First-principles data

SrCaAsN (space group Cmcm) was studied in GGA-PBEsol, where its formation energy per atom equals -0.81 eV atom⁻¹.

Within HSE, FrRb2VTe4 (space group I-42m) is found to have a formation energy per atom of -0.82 eV atom⁻¹.

Within RPA@r2SCAN, PtAg3 (space group I4/mmm) is found to have a formation energy per atom of 0.02 eV atom⁻¹.

Within r2SCAN+rVV10, C5H3I2N (space group Fmm2) is found to have a formation energy per atom of 0.04 eV atom⁻¹.